DFT results

the gas-phase protolysis Nb(CH3)3Cl2 + HCl → Nb(CH3)2Cl3 + CH4
functional: CCSD(T)//ωB97X-D3(BJ)
remark: the same calculation in ωB97M-V missed its lab check on activation energies; its basis overbinds saddles with such heavy atoms, so the barrier is probably too low
enthalpy of activation at 298 K (singlet pathway, from separated reactants): 36.0 kJ/mol